Calculated properties

crystal & symmetry & theory & result \\
\hline
CsCrP₂TeS₆ & C2 & r²SCAN+rVV10 & electron effective mass along b 2.2 m_e; effective electron mass in the a direction 9.3 m_e \\
Ba3Ga2HfO8 & P-3m1 & DFT-r2SCAN & calculated Eg (direct) 4.56 eV; calculated energy gap including spin-orbit interaction 4.52 eV \\